Calculated properties

formula & space group & case & method & result \\
\hline
Ga$_{2}$InBAs$_{4}$ & Pm, #6 & +1.2% biaxial strain in the (001) plane & r2SCAN & d$_{max}$ from B to its first coordination shell 2.312 Å; strain perpendicular to the (001) plane -0.657 % \\
cobalt monoboride & Pnma, #62 & -2.4% uniaxial strain along [100] & PBEsol & d$_{max}$ from B to its first coordination shell 2.113 Å; mean transverse strain ε$_{trans}$ 0.756 % \\
beta-iron monoboride & Pnma, #62 & -2% biaxial strain in the (001) plane & PBE & d$_{max}$ from B to its first coordination shell 1.776 Å; strain perpendicular to the (001) plane 1.724 % \\
Mg3B5C & Amm2 & +2.4% biaxial strain in the (010) plane & PBE & d$_{max}$ from B to its first coordination shell 1.818 Å; strain perpendicular to the (010) plane -0.564 % \\
CrB-type nickel monoboride & - & -0.75% uniaxial strain along [001] & PBEsol & d$_{max}$ from B to its first coordination shell 1.781 Å; mean transverse strain ε$_{trans}$ 0.265 % \\
manganese aluminium boride MAB phase & Cmmm, #65 & +2.4% uniaxial strain along [100] & PBE & d$_{max}$ from B to its first coordination shell 1.759 Å; mean transverse strain ε$_{trans}$ -0.672 % \\
AlB$_{2}$N$_{3}$ & Cmc2$_{1}$, #36 & +1.6% biaxial strain in the (010) plane & r2SCAN & d$_{max}$ from B to its first coordination shell 1.665 Å; strain perpendicular to the (010) plane -0.737 % \\
PtNiFe$_{2}$B$_{4}$ & Pm, monoclinic & (001)-plane biaxial strain: -1% & PBEsol & d$_{max}$ from B to its first coordination shell 2.299 Å; strain perpendicular to the (001) plane 1.644 % \\
InBAsSb & Pmm2, #25 & - & PBEsol & d$_{max}$ from B to its first coordination shell 2.066 Å \\
Ga2B2N3As & Pmm2 & at 3 GPa & rVV10 & d$_{max}$ from B to its first coordination shell 1.689 Å; ΔV/V -8.202 % \\
Ni$_{4}$B$_{3}$ & C2/c, #15 & +3% biaxial strain in the (100) plane & PBE & d$_{max}$ from B to its first coordination shell 2.146 Å; strain perpendicular to the (100) plane -2.075 % \\
AlB$_{5}$N$_{6}$ & Cm, #8 & +0.8% biaxial strain in the (001) plane & LDA & d$_{max}$ from B to its first coordination shell 1.644 Å; strain perpendicular to the (001) plane -0.252 % \\
Y$_{2}$FeCo$_{3}$B$_{4}$ & C222, #21 & - & PBEsol & d$_{max}$ from B to its first coordination shell 1.994 Å \\
Al$_{3}$B$_{5}$N$_{8}$ & Cm, #8 & +1% uniaxial strain along [100] & r2SCAN & d$_{max}$ from B to its first coordination shell 1.736 Å; mean transverse strain ε$_{trans}$ -0.196 % \\
AlBN2 & Pmm2 & at 1.5 GPa & r²SCAN+D3(BJ) & d$_{max}$ from B to its first coordination shell 1.546 Å; ΔV/V -4.229 % \\
aragonite-type lanthanum orthoborate & - & - & PBEsol & d$_{max}$ from B to its first coordination shell 1.378 Å \\
GaAl2B3N6 & Amm2 & at 4 GPa & PBE+D3(BJ) & d$_{max}$ from B to its first coordination shell 1.668 Å; ΔV/V -8.928 % \\
B3Sb2As & Imm2 & -0.75% biaxial strain in the (001) plane & PBEsol & d$_{max}$ from B to its first coordination shell 2.265 Å; strain perpendicular to the (001) plane 0.457 % \\
yttrium metaborate & Ibam, #72 & +2.4% biaxial strain in the (100) plane & r2SCAN & d$_{max}$ from B to its first coordination shell 1.470 Å; strain perpendicular to the (100) plane -1.567 % \\
CrMnB$_{8}$ & C2/m, #12 & +1.2% uniaxial strain along [100] & PBE & d$_{max}$ from B to its first coordination shell 2.219 Å; mean transverse strain ε$_{trans}$ -0.260 % \\
B$_{3}$N$_{2}$P & Cm, #8 & -1.2% uniaxial strain along [010] & PBEsol & d$_{max}$ from B to its first coordination shell 1.679 Å; mean transverse strain ε$_{trans}$ 0.137 % \\
BAl$_{3}$As$_{4}$ & Amm2, #38 & -1.5% biaxial strain in the (100) plane & PBEsol & d$_{max}$ from B to its first coordination shell 2.268 Å; strain perpendicular to the (100) plane 1.001 % \\
FeCoB$_{2}$ & P2$_{1}$/m, #11 & -1.6% biaxial strain in the (001) plane & PBE & d$_{max}$ from B to its first coordination shell 1.797 Å; strain perpendicular to the (001) plane 1.883 % \\
Fe$_{3}$NiB$_{2}$ & Fmm2, #42 & - & PBEsol & d$_{max}$ from B to its first coordination shell 2.145 Å \\